Computed values

Calculations on ordered Si0.5Ge0.125Sn0.375 (space group #156) (+1.6% equibiaxial strain in (0001)) with r2SCAN yield a density of states within about 0.2 eV of the Fermi level of 0.028 states/eV per atom, an energy relative to the unstrained cell of 6.097 meV/atom and a mean in-plane stress, positive in tension of 2.374 GPa. Calculations on σ-Ta2Al (-2.4% equibiaxial strain in (001)) with SevenNet-0 (machine-learned potential) yield an energy relative to the unstrained cell of 15.65 meV/atom and a mean in-plane stress, positive in tension of -6.318 GPa. Calculations on WTaTe4 (space group #35) with OFR2 yield a density of states within about 0.2 eV of the Fermi level of 0.536 states/eV per atom. With r2SCAN, we obtain for RuInSe4 (space group #14) a mean distance from the Se site to its first shell of neighbours of 2.579 Å.